First-principles data

* Co₈N in Fm3̄m, cubic: r²SCAN (remark: without LO-TO splitting) highest Γ-point phonon frequency 507 cm⁻¹
* LiAlSi₂O₆ in C222, orthorhombic: GGA-PBEsol wavenumber of the lowest-lying optical phonon at the Brillouin zone centre (negative if imaginary) -39.80 cm⁻¹
* CV₂ in P3̄m1, trigonal, +5.4% shear strain between [0001] and [1-100]: DFT-LDA wavenumber of the lowest-lying optical phonon at the Brillouin zone centre (negative if imaginary) 225.9 cm⁻¹
* TaZr2S5Se in P3m1, on the lattice of TaMo2S5Se: r2SCAN+D3(BJ) DOS within ~0.2 eV of EF 0.390 states/eV per atom